monoclinic CrP2 (C2/m, no. 12), (1 0 0) surface plane, 14.1 Å thick film
functional: r2SCAN+rVV10
remark: doubtful: it includes the strain energy of another functional's geometry
surface energy per unit area: 1.79 J/m2

monoclinic Sr3Ag8In3 (C2/m, no. 12), neutral Sr vacancy (17-fold site), supercell size: 28 atoms, reference: pure elements
functional: HSE
remark: doubtful: it includes the strain energy of another functional's geometry
formation enthalpy: 2.61 eV

monoclinic Y4Co4Ga (C2/m, no. 12), neutral Co vacancy (10-fold site), 27-atom host supercell
functional: HSE12s
DOS near E_F (about ±0.4 eV): 0.529 states/eV per atom

rhombohedral NbS2H (R3m, no. 160), freestanding sheet, 3 ML
functional: r²SCAN
calculated minimum direct energy gap: 2.452 eV

TaMnTe2, neutral Mn vacancy in a sheet, supercell size: 32 atoms, reference: pure elements
functional: HSE
remark: doubtful: it includes the strain energy of another functional's geometry
formation enthalpy: -0.92 eV

tetragonal Sc2TiGa9 (P4/mmm, no. 123)
functional: GGA-PBEsol
DOS near E_F (about ±0.4 eV): 0.399 states/eV per atom

monoclinic Mg2VI6 (C2/m, no. 12), freestanding sheet, 2 ML
functional: HSE06+D3(BJ)
E_vac − E_CBM: 2.55 eV

trigonal CsHgBiF6 (P312, no. 149)
functional: r²SCAN
remark: doubtful
m_h* (harmonic average over directions): 5.309 m₀

tetragonal Zr3TiRh4 (P4/mmm, no. 123), Ta at the Zr position (12-fold site), on 1 of 12 sublattice sites
functional: HSE12s
DOS near E_F (about ±0.4 eV): 0.647 states/eV per atom

cubic Sr2MgSn (Fm-3m, no. 225), (1 1 0) surface plane, 11.3 Å thick film
functional: LDA
work function Φ: 3.06 eV

monoclinic FrLi2AgS2 (C2/m, no. 12)
functional: HSE
average bond length from Li to its 2 closest atoms: 2.251 Å
average bond length from Ag to its 2 closest atoms: 2.344 Å

orthorhombic TiNb5 (Cmmm, no. 65), (1 0 0) surface plane, 4.6 Å thick film
functional: HSE
calculated energy band gap: 0.00 eV

monoclinic BaSbAs (P2_1/m, no. 11), La at the Ba position, on 1 of 8 sublattice sites
functional: SG4
DOS near E_F (about ±0.4 eV): 0.319 states/eV per atom

Ag3NO3Se (R3c), Sb substituting for Se, 1 in 4
functional: GGA-PBEsol
remark: doubtful
ΔE_sub: -0.73 eV

BaCaAu2 (P4/mmm), (110) surface, 10.6 Å film
functional: HSE
work function Φ: 2.54 eV

Zr2TaTe6 (C2/m)
functional: HSE06+D3(BJ)
calculated energy band gap: 0.00 eV

CaMgCu (Pbcm), neutral Ca interstitial, 24-atom cell
functional: GGA-PBEsol
DOS near E_F (about ±0.4 eV): 0.537 states/eV per atom

trigonal CaMg5P4 (P-3m1, no. 164), neutral P vacancy (next to 7 Mg), 40-atom host supercell
functional: HSE
remark: doubtful
calculated largest spacing between adjacent energy levels near the Fermi level: 0.986 eV
net spin magnetization integrated over the cell: 0.500 μB
largest local spin magnetic moment μ_spin: 0.017 μB

monoclinic CdHg2S3 (C2, no. 5), Bi at the Hg position, on 1 of 8 sublattice sites
functional: r2SCAN+D4
calculated largest spacing between adjacent energy levels near the Fermi level: 0.969 eV
calculated energy gap between occupied and unoccupied states: 0.000 eV

rhombohedral PtAg3 (R-3m, no. 166)
functional: GGA-PBEsol
Debye temperature from elastic constants: 256.1 K

monoclinic PbCd5S3Se3 (Cm, no. 8), neutral S vacancy (next to 4 Cd), supercell size: 36 atoms, reference: pure elements
functional: HSE
formation enthalpy: 2.92 eV

Lu2Ir2O7 pyrochlore, neutral Lu-on-Ir antisite, supercell size: 44 atoms, reference: pure elements
functional: LDA
remark: doubtful: it includes the strain energy of another functional's geometry
formation enthalpy: -6.45 eV

rhombohedral CdZn4S2Se3 (R3m, no. 160), (11-20) surface plane, 6.0 Å thick film
functional: r2SCAN+SOC
remark: doubtful: it includes the strain energy of another functional's geometry
surface energy per unit area: 0.46 J/m2

HfTi2SiC4 (P3m1), (11-20) surface, 5.0 Å film
functional: HSE
E_vac − E_CBM: 2.99 eV

Ba2ZrTiO6 (Fm-3m)
functional: LAK
volume per atom: 14.1 Å3/atom

tetragonal Cs2Ag2TiS4 (P4_2/mcm, no. 132), Nb at the Ti position, on 1 of 4 sublattice sites
functional: GGA-PBEsol
remark: doubtful: the moment doesn't fit the electron count, so bands are partly filled on this k-mesh
net spin magnetization integrated over the cell: 0.778 μB
largest local spin magnetic moment μ_spin: 0.299 μB

cubic BaW4O12 (Im-3m, no. 229), N at the O position, on 1 of 24 sublattice sites
functional: r2SCAN+D3(BJ)
DOS near E_F (about ±0.4 eV): 0.139 states/eV per atom

monoclinic HfTiSSe3 (Pm, no. 6), freestanding sheet, 1-layer
functional: LDA
DOS near E_F (about ±0.2 eV): 0.178 states/eV per atom

triclinic AgAu3Sn2S4Te2 (P1, no. 1)
functional: B3PW91
remark: doubtful: it includes the strain energy of another functional's geometry
Ag2SnS2Te–Au2SnS2Te mixing energy (Cmc21 endmembers as reference): 41.96 meV per atom

tetragonal ZrIrGa5 (P4/mmm, no. 123), Hf at the Zr position, on 1 of 4 sublattice sites
functional: HSE
DOS near E_F (about ±0.4 eV): 0.301 states/eV per atom

orthorhombic Nb4Co2Ag (Cmmm, no. 65)
functional: HSE
formation energy: 0.31 eV/atom

hexagonal La5Sn3Cl (P6_3/mcm, no. 193), Br at the Cl position, on 1 of 4 sublattice sites
functional: HSE
DOS near E_F (about ±0.4 eV): 0.629 states/eV per atom